r²SCAN+rVV10 predicts that C$_{13}$H$_{11}$CuN$_{3}$O$_{6}$ (P$\bar{1}$, #2) has a hole effective density of states (Nv) at 300 K of 7.7e+20 per cm³, a ΔE to next VB (same spin) of 0.01 eV and a separation of the valence-band edges of the two spin channels of 0.22 eV.

r²SCAN+U gives LaCrF$_{6}$ (R$\bar{3}$m, #166) a hole effective density of states (Nv) at 300 K of 2.1e+21 per cm³, a ΔE to next VB (same spin) of 0.00 eV and a separation of the valence-band edges of the two spin channels of 1.67 eV.

r2SCAN gives Na$_{3}$RhTi$_{2}$S$_{6}$ (C2/m, #12) a hole effective density of states (Nv) at 300 K of 3.3e+19 per cm³, a ΔE to next VB (same spin) of 0.23 eV and a separation of the valence-band edges of the two spin channels of 1.46 eV.

r²SCAN+U predicts that ZnFe(O$_{2}$)F$_{5}$ (Imma, #74) has a hole effective density of states (Nv) at 300 K of 1.8e+21 per cm³, a ΔE to next VB (same spin) of 0.00 eV and a separation of the valence-band edges of the two spin channels of 0.12 eV.

r2SCAN predicts that CaUS3 (Pnma) has a hole effective density of states (Nv) at 300 K of 2.1e+20 per cm³, a ΔE to next VB (same spin) of 0.01 eV and a separation of the valence-band edges of the two spin channels of 0.03 eV.

r²SCAN+rVV10 gives TlIn$_{2}$NpBr$_{6}$ (R3, #146) a hole effective density of states (Nv) at 300 K of 8.3e+20 per cm³, a ΔE to next VB (same spin) of 0.08 eV and a separation of the valence-band edges of the two spin channels of 0.87 eV.

r²SCAN+U+rVV10 predicts that VO(SO$_{4}$)·3H$_{2}$O (P2$_{1}$/c, #14) has a hole effective density of states (Nv) at 300 K of 1.2e+21 per cm³, a ΔE to next VB (same spin) of 0.00 eV and a separation of the valence-band edges of the two spin channels of 1.59 eV.

r²SCAN+U predicts that Cu$_{3}$Mn(SeO$_{3}$)$_{4}$ (P$\bar{1}$, #2) has a hole effective density of states (Nv) at 300 K of 2.8e+20 per cm³, a ΔE to next VB (same spin) of 0.76 eV and a separation of the valence-band edges of the two spin channels of 0.81 eV.

r²SCAN+U predicts that Ca$_{3}$CoMnO$_{6}$ (C2/c, #15) has a hole effective density of states (Nv) at 300 K of 1e+20 per cm³, a ΔE to next VB (same spin) of 0.19 eV and a separation of the valence-band edges of the two spin channels of 0.18 eV.

r²SCAN+U predicts that EuFe$_{4}$Cm$_{3}$O$_{12}$ (Pm, #6) has a hole effective density of states (Nv) at 300 K of 5.1e+20 per cm³, a ΔE to next VB (same spin) of 0.00 eV and a separation of the valence-band edges of the two spin channels of 0.06 eV.

r²SCAN+U+rVV10 predicts that KMgVCl$_{6}$ (C2/c, #15) has a hole effective density of states (Nv) at 300 K of 8.9e+20 per cm³, a ΔE to next VB (same spin) of 0.00 eV and a separation of the valence-band edges of the two spin channels of 1.00 eV.

r2SCAN gives K$_{3}$ScCr$_{2}$Se$_{6}$ (C2/m, #12) a hole effective density of states (Nv) at 300 K of 4.2e+19 per cm³, a ΔE to next VB (same spin) of 0.00 eV and a separation of the valence-band edges of the two spin channels of 0.10 eV.

r²SCAN+U predicts that monoclinic Cs2UBr5F (Cm, No. 8) has a hole effective density of states (Nv) at 300 K of 3.7e+20 per cm³, a ΔE to next VB (same spin) of 0.05 eV and a separation of the valence-band edges of the two spin channels of 1.08 eV.

r²SCAN+U predicts that Cr2P5O15 (P2/c) has a hole effective density of states (Nv) at 300 K of 6.1e+20 per cm³ and a ΔE to next VB (same spin) of 0.00 eV.

r²SCAN+rVV10 predicts that TlGa2PaCl8 (P2/m) has a hole effective density of states (Nv) at 300 K of 6.1e+20 per cm³ and an energy offset between the first and second valence bands of 0.31 eV.

r²SCAN+U predicts that Ca$_{2}$NiF$_{6}$ (P4$_{2}$/mnm, #136) has a hole effective density of states (Nv) at 300 K of 1.7e+21 per cm³, a ΔE to next VB (same spin) of 0.00 eV and a separation of the valence-band edges of the two spin channels of 0.25 eV.

r²SCAN+U+rVV10 gives AgVI$_{3}$ (R$\bar{3}$, #148) a hole effective density of states (Nv) at 300 K of 2.2e+20 per cm³, a ΔE to next VB (same spin) of 0.01 eV and a separation of the valence-band edges of the two spin channels of 0.64 eV.

r²SCAN+U predicts that Na$_{2}$CrCl$_{6}$ (P2$_{1}$/c, #14) has a hole effective density of states (Nv) at 300 K of 4.4e+20 per cm³, a ΔE to next VB (same spin) of 0.00 eV and a separation of the valence-band edges of the two spin channels of 0.13 eV.

r²SCAN+rVV10 predicts that RbAmPS$_{4}$ (P2$_{1}$/m, #11) has a hole effective density of states (Nv) at 300 K of 2.8e+20 per cm³, a ΔE to next VB (same spin) of 0.05 eV and a separation of the valence-band edges of the two spin channels of 2.41 eV.

r²SCAN+rVV10 predicts that K4Ac3NpS8 (R-3m) has a hole effective density of states (Nv) at 300 K of 2.9e+20 per cm³, a ΔE to next VB (same spin) of 0.00 eV and a separation of the valence-band edges of the two spin channels of 1.71 eV.

r²SCAN+rVV10 predicts that C$_{4}$H$_{4}$N$_{2}$O$_{10}$V$_{4}$Zn (Cmcm, #63) has a hole effective density of states (Nv) at 300 K of 3.7e+20 per cm³, a ΔE to next VB (same spin) of 0.00 eV and a separation of the valence-band edges of the two spin channels of 2.01 eV.

r²SCAN+rVV10 gives C18H24CuN2O16S2 (P-1) a hole effective density of states (Nv) at 300 K of 3.8e+20 per cm³, a ΔE to next VB (same spin) of 0.84 eV and a separation of the valence-band edges of the two spin channels of 0.43 eV.

r²SCAN+U gives MgVP$_{2}$O$_{7}$ (P$\bar{1}$, #2) a hole effective density of states (Nv) at 300 K of 1e+21 per cm³ and a ΔE to next VB (same spin) of 0.00 eV.

r2SCAN predicts that Rb2KF6 (Pm) has a hole effective density of states (Nv) at 300 K of 2.3e+21 per cm³, a ΔE to next VB (same spin) of 0.00 eV and a separation of the valence-band edges of the two spin channels of 0.01 eV.